Computed values

NbN in Fm-3m by DFT (PBE) (remark: without LO-TO splitting) -> top zone-centre optical mode 379 1/cm
monoclinic nickel diphosphide in C2/c by MACE-MPA-0 (machine-learned potential) (remark: without LO-TO splitting) -> top zone-centre optical mode 375 1/cm